DFT results

ZnF2(110), ligand transfer F* + BCl3 → Cl* + BFCl2, which hands Cl to a top Zn atom (originally bonded to 5 F), 1.65 nm² cell | r2SCAN+rVV10 | zero-point correction to the adsorption energy before reaction 0.05 eV | zero-point correction to the reaction energy (from the separated reactants to the separated products) 0.01 eV
clean Re(0001) slab, etch step HCl(g) → Cl (on 3 Re) + H (on 3 Re) (HCl breaking its H-Cl bond), 1.05 nm² slab cell | r2SCAN+rVV10 | zero-point correction to the adsorption energy before reaction 0.03 eV | zero-point correction to the reaction energy (from the separated reactants to the product) 0.04 eV
uncovered AlN (10-10) crystal face, etch step NF3(g) → 3 F (each on 1 Al) + N (on 1 Al and 1 N) (NF3 breaking its N-F bond), A_cell = 0.93 nm² | r2SCAN+rVV10 | zero-point correction to the adsorption energy before reaction 0.04 eV | zero-point correction to the reaction energy (from the separated reactants to the product) -0.02 eV
clean Au(111) slab, etch step CHF3(g) → CHF2 (on 1 Au) + F (on 2 Au) (CHF3 breaking its C-F bond), 1.16 nm² slab cell | r2SCAN+rVV10 | zero-point correction to the adsorption energy before reaction 0 eV | zero-point correction to the reaction energy (from the separated reactants to the product) -0.07 eV
clean Pt(111) slab, etch step HCl(g) → Cl (on 3 Pt) + H (on 1 Pt) (HCl breaking its H-Cl bond), 1.07 nm² slab cell | r2SCAN+rVV10 (remark: its electronic state is in doubt) | zero-point correction to the adsorption energy before reaction 0.02 eV | zero-point correction to the reaction energy (from the separated reactants to the product) 0.04 eV
Si(111), with one H on each top Si atom, etch step (*Si)SiBr3 + Br(g) → *Si• + SiBr4(g) (Br• breaking the last Si-Si back bond), 1.15 nm² cell | r2SCAN+rVV10 (remark: without the halogen atom's spin-orbit coupling) | zero-point correction to the adsorption energy before reaction 0.01 eV | zero-point correction to the reaction energy (from the separated reactants to the separated products) 0.01 eV
F-covered amorphous HfO2 (6.7 F atoms/nm²), etch step HCl(g) → Cl (on 1 Hf) + H (on 1 O) (HCl splitting its H-Cl bond, starting over Hf and O), 1.19 nm² slab cell | r2SCAN+rVV10 (remark: one patch of a glass that a learned potential made; the surface is metastable, as it has a lower form) | zero-point correction to the adsorption energy before reaction 0.05 eV | zero-point correction to the reaction energy (from the separated reactants to the product) 0.14 eV
GaN(10-10) passivated with NH2 on Ga and H on N, one on each top-layer atom, reaction N-GaMe2* + H → N-GaMe* + CH4 (ligand's removal by a hydrogen atom; following N-H* + GaMe3 → N-GaMe2* + CH4; the grafted Ga is bonded to one N and one NH2 of the surface), in-plane supercell area 0.99 nm² | r2SCAN+rVV10 (remark: that state lies past the path's highest saddle) | zero-point correction to the adsorption energy before reaction 0.02 eV
fluorine-passivated wurtzite ZnO(10-10) with 11.9 fluorine atoms per nm², ligand transfer F* + TiCl4 → Cl* + TiFCl3, which hands Cl to a top Zn atom (originally bonded to 4 F and 1 O; already with 1 Cl in place of as many F), 1.34 nm² slab cell | r2SCAN+rVV10 (remark: the surface is metastable, as it has a lower form) | zero-point correction to the adsorption energy before reaction 0.04 eV | zero-point correction to the reaction energy (from the separated reactants to the separated products) 0.00 eV
bare TiN(100), etch step *Ti + *NH2 + HCl(g) → *Ti-Cl + NH3(g) (HCl turning NH2 into NH3; once the site has reacted with 2 HCl), 1.16 nm² cell | r2SCAN+rVV10 (remark: its electronic state is in doubt) | zero-point correction to the adsorption energy before reaction -0.03 eV
hydroxylated MgO(111) with 13.1 bridging OH groups nm⁻², reaction O-H* + MgCp2 → O-Mg(C5H5)* + CpH (first ligand exchange), in-plane supercell area 0.91 nm² | r2SCAN+rVV10 | zero-point correction to the adsorption energy before reaction 0.01 eV | zero-point correction to the reaction energy (from the separated reactants to the separated products) -0.01 eV
clean (110) facet of rutile-structured SnO2, ligand transfer O* + Hacac → O-H* + acac*, which hands acac to a top Sn atom (originally bonded to 5 O), 1.29 nm² slab cell | r2SCAN+rVV10 (remark: sensitive to the slab's thickness) | zero-point correction to the adsorption energy before reaction 0.02 eV | zero-point correction to the reaction energy (from the separated reactants to the product) 0.01 eV
hydrogen-passivated silicon (001) 2×1 surface having SB steps with rebonded edge atoms, reaction Cl(g) + H* → HCl(g) (abstraction by a radical) at a surface Si atom that is rebonded to a step, in-plane supercell area 4.73 nm² | r2SCAN+rVV10 (remark: an electron probably moves on adsorption; the surface has already gained unpaired spins) | zero-point correction to the adsorption energy before reaction 0.02 eV
β-Si3N4(0001) surface with 6.0 NH2/nm² and 6.0 NH/nm², reaction Hf-N-H* + WF6 → Hf-N-WF5* + HF (next cycle's ligand exchange; following N-H* + HfCl4 → N-HfCl3* + HCl and then N-HfCl3* + NH3 → N-HfCl2(NH2)* + HCl and then N-HfCl2(NH2)* + NH3 → N-HfCl(NH2)2* + HCl and then N-HfCl(NH2)2* + NH3 → N-Hf(NH2)3* + HCl; the grafted Hf is bonded to one N and two NH2 of the surface), in-plane supercell area 1.50 nm² | r2SCAN+rVV10 | zero-point correction to the adsorption energy before reaction 0.10 eV
bare Al(111), etch step SF6(g) → 3 F (each on 1 Al) + SF3 (near the surface, with no covalent bond to it), where the SF3 is held as a cation (SF6 breaking its S-F bond), 1.10 nm² cell | r2SCAN+rVV10 | zero-point correction to the adsorption energy before reaction 0 eV | zero-point correction to the reaction energy (from the separated reactants to the product) -0.15 eV
amorphous SiO2 with 4.1 OH per nm², reaction O-H* + SiMe2(NMe2)2 → O-SiMe2(NMe2)* + HNMe2 (first ligand exchange), 1.45 nm² cell | r2SCAN+rVV10 (remark: one patch of a glass that a learned potential made) | zero-point correction to the adsorption energy before reaction 0.00 eV